DFT results

We ran rev-vdW-DF2 on AlH(CH3) adsorbed on Al-terminated Al3Ta(110) precovered with 8.6 Cl per nm² (1.4 nm² cell) (remark: the surface itself rearranges; the layer rearranges into a lower form than its reference; an adsorbed state may be short-lived; the layer has a lower arrangement that the search missed; may include a further rebuilding of the surface) and found that its shortest Al(adsorbate)–Al(surface) bond length is 2.65 Å, its shortest interfacial Al–Ta bond, adsorbate Al to surface Ta is 2.87 Å, its shortest interfacial H–Al bond, adsorbate H to surface Al is 1.66 Å, its adsorbate Al–C bond length is 1.97 Å, its adsorbate C–H bond length is 1.10 Å and its adsorbate Al–H bond length is 1.78 Å.
When the vapor-phase conversion of WO₂Cl₂ and SiF₄ into WO₂ClF and SiClF₃ by exchange of ligands is calculated with transition-state theory with Eckart tunneling on PBE0-D3(BJ)//ωB97X-D3(BJ) (remark: not checked against measurements), the decadic logarithm of the reaction rate constant in cm³ per molecule per second at 100 °C in the high-pressure limit is -29.4, the decadic logarithm of the reaction rate constant in cm³ per molecule per second at 200 °C in the high-pressure limit is -26.3, the decadic logarithm of the reaction rate constant in cm³ per molecule per second at 300 °C in the high-pressure limit is -24.3 and the decadic logarithm of the reaction rate constant in cm³ per molecule per second at 400 °C in the high-pressure limit is -22.8.
We ran r²SCAN+rVV10 on the band of the antisymmetric Al-N stretch of NH bonded to three Al (7 modes per cell) on AlN(10-10), with one F on each top Al and one H on each top N (0.9 nm² cell) and found that its lowest harmonic normal-mode frequency within the band is 651 cm-1 and its highest harmonic normal-mode frequency within the band is 657 cm-1.
We ran HSE on a near-interface oxygen interstitial in a-Al₂O₃/bixbyite-In₂O₃(001) (0.0 Å into the amorphous Al2O3 from interface 2, bonded to 1 Al + 1 In + 1 O at charge +2, bonded to 4 In at charge -2) (remark: one site in one model; shallow levels aren't counted) and found that its thermodynamically stable charge state q at EF = Ev of bixbyite In₂O₃ is 2 e and its energetically favored defect charge for a Fermi energy at the bottom of the bixbyite In₂O₃ conduction band is 0.00 e.
When an F atom (bonded to 2 Hf of the surface) of reacted F2 (split into F (on N) and F (on Hf)) on aminated monoclinic HfO₂(001) (bridging NH₂: 3.8 nm⁻², bridging OH: 3.8 nm⁻²) (surface coverage 0.95 nm⁻²) is calculated with r²SCAN ΔSCF on r²SCAN+rVV10 geometries (remark: not checked against measurements; the surface is metastable, as it has a lower form; other products may be lower), the F 1s core-level shift with respect to F bound to another F in gaseous F₂ is -7.39 eV, the initial-state (IS) contribution to the F 1s core-electron binding energy (CEBE) shift from F bound to another F atom in gaseous F₂ is -4.45 eV and the final-state contribution ΔE_final to the F 1s BE shift from F bonded to a neighboring F in gaseous F₂ is -2.94 eV.
We ran r²SCAN on zinc-blende-type GaN alloyed with Sr and Sn at cation fractions of 12.5% and 12.5%, respectively (zero external stress, random alloy modelled by one Ga₃₆Sr₆Sn₆N₄₈ SQS) (remark: not checked against measurements) and found that its lattice constant a is 4.682 Å.
When Mg_Al–Ga_Al in theta-Al₂O₃ in C2/m, No. 12 (charge 0, spin 1/2, on the Al site with 4 O at a mean 1.77 Å and the Al site with 6 O at a mean 1.93 Å, about C1 symmetry, nucleus: O with 3 Al at 1.77 to 1.87 Å, 2.65 Å from the atom with the most spin) is calculated with r²SCAN on HSE06 geometries (remark: HSE06, which gave the structure, may spread the hole too far; in a test radical the isotropic part was over 25% off the all-electron value), the ¹⁷O isotropic hyperfine coupling constant is -10.7 MHz and the anisotropic part b of the ¹⁷O hyperfine interaction (A∥ = a_iso + 2b) is -10.6 MHz.
We ran optB88-vdW//rev-vdW-DF2 on HF on the Al/Ru-terminated (110) surface of RuAl (remark: the same calculation in rev-vdW-DF2 missed its lab check) and found that its Ead (negative = bound) is -0.28 eV.
When an Al_As center in zincblende AlAs in F-43m, No. 216 (N↑ − N↓ equivalent to 3 μB at q = +1 and 2 μB at q = 0) is calculated with HISS (remark: the carrier changes its orbital on the way; from an extrapolated curve; such barriers missed their lab check, and real ones can be far lower), the classical barrier for electron capture at charge state +1 (configuration-coordinate diagram) is 0.68 eV.
We ran r²SCAN+rVV10 on the etch step (*Ge)2(*GeBr)GeBr + NH3(g) → (*Ge)2(*GeBr)Ge(NH2) + HBr(g) (NH3 replacing Br) on Ge(100)-(2×1), with one Br on each dimer atom (1.28 nm² cell) (remark: its k-points omit Γ, so the gap may be too wide) and found that its computed energy gap Eg of the thin slab with its surface states prior to the reaction is 1.26 eV and its computed band gap Eg of the thin slab after reaction (surface states included, any gas-phase product removed) is 1.30 eV.
When interstitial O in the Pd(111) subsurface (3 O adatoms per cell (5.0 nm⁻²), the most weakly bound one moved to its preferred subsurface site no deeper than 2.15 Å while the rest remain adsorbed) is calculated with rev-vdW-DF2, the O local vibrational mode (LVM) frequency, lowest of three, host frozen is 431 cm-1, the middle of the three vibrational frequencies of O (host atoms fixed) is 547 cm-1 and the vibrational wavenumber of O in the frozen host (highest of its three modes) is 624 cm-1.
When the reaction SiH3OC(CH3)(CHC(CH3)(O))* → acac* + SiH3* on Rh(100) (acac: acetylacetonate) is calculated with optB88-vdW//rev-vdW-DF2 (remark: the same calculation in rev-vdW-DF2 missed its lab check; it probably has a faster way to split; only an estimate, as no saddle converged; a reactant or product has no intact minimum), the transition-state level on the energy profile, with the gas-phase reactant as zero is -1.13 eV.
When an In atom (bonded to 6 O; 2.92 Å from the defect) at interstitial H (charge -1; as H on metal; nearest metals Ga at 1.7 Å, Zn at 1.7 Å, Ga at 2.4 Å, In at 2.9 Å and In at 2.9 Å) in amorphous In-Ga-Zn oxide (In:Ga:Zn = 3:2:1) is calculated with HSE06 on r²SCAN geometries (remark: such values missed their lab check, which had only other elements; a learned potential made the glass; usually not the lowest form at this charge), the C_Q(¹¹⁵In) is 200 MHz.
When V_In–Zn_In in c-In₂O₃ (at In sites with 6 O neighbors (average 2.18 Å) and 6 O neighbors (average 2.19 Å), spin moment 4 μB in the +2 charge state and 3 μB in the +1 charge state) is calculated with DD-r²SCAN (remark: the same atoms are lower as another defect; the spin is unsure; the host also self-traps holes; such barriers missed their lab check, and real ones can be far lower), the Eb,p (classical, CC diagram, q = +1 before capture) is 0.00 eV and the non-radiative hole-capture barrier by Marcus theory, starting from charge state +1 is 0.00 eV.
We ran HSE06+D3(BJ) on sulfur on the oxygen site near the a-HfO₂/1L-WS₂ interface (0.7 Å into the amorphous HfO2 from interface 1, at a site bonded to 2 Hf, Fermi level at the VBM of monolayer WS2, against orthorhombic S8 and O2 molecules) (remark: one site in one model; not checked against measurements) and found that its formation energy (q = +1) is 2.07 eV and its formation energy (q = 0) is 2.40 eV.
We ran HSE on an O vacancy near the interface of amorphous Y2O3 on amorphous SiO2 (4.3 Å into the amorphous Y2O3 from interface 1, at a site bonded to 3 Y) (remark: one site in one model; a lower structure may be missing; this method missed its lab check) and found that its effective correlation energy U_eff at charge state +1 is 0.54 eV.
We ran ωB97M-V/SMD//B3LYP-D4 with no outer waters on [Ce(C₂H₄NO₂)₃(H₂O)₃] in aqueous solution (tricapped trigonal prismatic, doublet, ligand bound by 3 amine N and 3 carboxyl O; ligand, in any protonation state: glycinate) and found that its ε_HOMO is -8.267 eV, its lowest unoccupied MO energy (orbital may be spatially diffuse) is 0.473 eV, its continuum solvation energy is -321.8 kJ/mol and its molecular dipole moment is 11.32 D.
When Cl_C–Al_Si in 4H-SiC (4H polytype, charge -2, on the C site with 4 Si at 1.88 to 1.90 Å and the Si site with 4 C at 1.88 to 1.89 Å, atom: Cl with 3 Si at 2.15 to 2.61 Å and 1 Al at 2.23 Å, part of the defect) is calculated with r²SCAN, the Cl Bader charge q (ground state) is -0.91 e.
We ran rev-vdW-DF2 on an ordered monolayer of the carboxylic acid C19H38O2 (R-COOH → RCOO* + ½ H2, R = octadecyl) on bare (0001) surface of θ-TaN ending in an Ta layer (surface density 5.38 molecules per nm², 2 in each cell) (remark: not checked against measurements) and found that its work function Φ of the uncoated substrate is 5.27 eV.
When an O atom (bonded to 1 Ga and 2 Zn at 1.79 to 1.96 Å) (the lower in coupling of 2 such) in amorphous GaZnO_x (Ga/Zn = 1/2) (non-defective cell, melt-quench realization 6) is calculated with HSE06 on r²SCAN geometries (remark: such values missed their lab check; a learned potential made the glass), the nuclear quadrupole coupling constant C_Q of ¹⁷O is 5.07 MHz.
We ran r²SCAN+rVV10 with PBEsol's Born charges and ε∞ on Ba-doped Sr₅Ti₄O₁₃ (Ruddlesden-Popper phase, 1 Sr replaced per 2 formula units) (stress-free, space group Amm2, the ideal Ruddlesden-Popper cell's axes a ≤ b, single domain at 0 K and fixed strain) (remark: this method missed its lab check; a very soft mode makes the permittivity uncertain along one axis; functionals disagree over twofold along one direction; functionals disagree on whether it's polar; its symmetry isn't settled) and found that its minimum principal static relative permittivity is 50.5, its middle eigenvalue of the static dielectric tensor is 3120 and its lower bound on the highest principal static permittivity is 1700.
We ran r²SCAN+rVV10 on the etch step F2(g) → F (on a further Ge) + F (on a further Si), with the surface's Si-Ge and Ge-F parted, and Ge-F formed (the first reaction of F2 near the Si-Si back bond of (*Si)SiF3; once the site has reacted with 2 F2) on Si₀.₅Ge₀.₅(100)-(2×1) with its dimer atoms each bearing one F (near the site: one Si atom starts bonded to Si at 2.34, Si at 2.36, Si at 2.38, Ge at 2.40 Å, 1.22 nm² cell) (remark: one random arrangement of the alloy) and found that its ΔZPE of adsorption before reaction is 0.03 eV and its ZPE correction to the reaction energy (separated reactants → product) is 0.05 eV.
We ran r²SCAN on an O atom (bonded to 1 Ga and 3 Zn; 2.47 Å from the defect) at an O vacancy with one H 4.2 Å away (charge -1; as H on metal; the missing O was bonded to 1 Ga and 3 Zn; the metals nearest to the vacant site are Zn at 1.4 Å, Zn at 1.4 Å, Zn at 1.6 Å, Zn at 3.4 Å and Zn at 3.4 Å) in amorphous phase of In-Ga-Zn-O with 1:3:6 cation stoichiometry (remark: such values missed their lab check; a learned potential made the glass; metals trap two of the electrons, and in HSE06 such forms are almost never as stable as charge +1; the sign means little, as η is near 1) and found that its nuclear quadrupole coupling constant C_Q of ¹⁷O is 3.92 MHz and its electric-field-gradient (EFG) asymmetry η is 0.94.
We ran ωB97X-D3(BJ) on the reactant complex of the gas-phase ligand exchange Pt(CH3)3Cp + AlCl3 → Pt(CH3)2CpCl + Al(CH3)Cl2 (singlet) and found that its separation of the aluminum and carbon atoms between which the reaction forms a bond is 4.21 Å and its Mayer bond order of the Al–C bond formed in the reaction is 0.00.
When AlAs (F-43m) with Mg on 6.25% of the Al sites (1.4×10²¹ cm⁻³) (periodic array of neutral dopants, at the undoped r2SCAN lattice, no spin-orbit coupling) is calculated with LAK on r²SCAN geometries (remark: not checked against measurements), the ΔEV on doping (host-core aligned) is 0.119 eV, the retained spectral weight at the valence band maximum (VBM) is 93 %, the Mg character at the top of the valence band is 1.2 %, the CBM shift upon doping, with host-core alignment is 0.091 eV, the Bloch character retained by the conduction band edge is 98 % and the magnesium character of the conduction band edge is 1.0 %.
When O vacancy with added N near the amorphous HfO₂/amorphous InGa₃Zn₂O₈ interface (distance from interface 1 into the amorphous InGa₃Zn₂O₈: 0.7 Å) is calculated with HISS (remark: one site in one model; the glass itself may hold the carrier; includes a wider rearrangement of the stack; an unsure charge correction; the same calculation in HSE06 missed its lab check), the Et − Ev (+5/+3), a-InGa₃Zn₂O₈ is 2.86 eV.
When Li migration by the vacancy mechanism in W2C in P-31m (on W's site, paired with a vacancy of W) is calculated with r²SCAN (remark: this method missed its lab check), the Q at fixed vacancy concentration is 3.02 eV.
When Sb on Si's site next to Te on Si's site in diamond cubic Si in Fd-3m (charge 0, spin 1/2, about C3v symmetry, nucleus: Si with 4 Si at 2.36 Å, 4.48 Å from the atom with the most spin, mean of 3 alike) is calculated with DD-PBE0 on HSE06 geometries (remark: the cell is far too small for this state), the N↑ − N↓ in the atom's Voronoi cell is 0.002 electrons.
We ran PBE0-D3(BJ)//ωB97X-D3(BJ) on the product complex of the gas-phase abstraction Cu(iPr-amd) + O → Cu(CH3CH(CH3)NC(CH3)NC(CH3)CH3) + OH (triplet; iPr-amd: N,N'-diisopropylacetamidinate) (remark: not checked against measurements) and found that its H_rel (298 K, separated reactants as zero) is -368.1 kJ/mol.
We ran LAK on r²SCAN geometries on an In atom (bonded to 5 O and 1 H; to 6 O without the defect; 2.08 Å from the defect) at an O vacancy holding one H (charge +1; as H on metal; the missing O was bonded to 2 In and 2 Zn; nearest metals Zn at 2.0 Å, In at 2.1 Å, Zn at 2.1 Å, In at 2.5 Å and Zn at 2.9 Å) in amorphous InZnO_x (In/Zn = 1/2) (remark: such values missed their lab check, which had only other elements; a learned potential made the glass) and found that its C_Q(¹¹⁵In) is 145 MHz.
When vacancy-trapped carbon in W in Pm-3n, No. 223 (the lowest of the inequivalent W sites, C next to 6 W, including the vacancy's formation, C taken from diamond) is calculated with PBEsol on rescaled r²SCAN geometries (remark: not checked against measurements), the dissolution energy neglecting zero-point vibrations is 3.72 eV.
We ran r²SCAN on HSE06 geometries on Ir on Ge's site in rutile GeO2 in P42/mnm (charge +1, spin 1, about D2h symmetry, nucleus: Ir with 6 O at 1.92 to 1.93 Å, part of the defect and with the most spin) (remark: transition-metal guests' couplings missed their lab check; the orbital term is left out, and may be large; the isotropic part lacks core polarization; in a test radical the isotropic part was over 25% off the all-electron value) and found that its anisotropic ¹⁹³Ir hyperfine constant b (A∥ = a + 2b) is 9.12 MHz.